DFT results

formula; symmetry; case; functional; independent-particle electronic dielectric constant
Bi2ILaO4; P4/mmm; gap: HSE06, wavelength: 589, thickness: 500; r2SCAN+D4 with independent particles and HSE06's gap; 5.93